Calculated properties

At the MACE-MPA-0 (machine-learned potential) level, alpha-VSr$_2$O$_4$ (biaxial ε$_∥$ = +1.6%, (100) plane) shows a min. optical phonon freq. at Γ (imag. as negative) of 91.66 1/cm.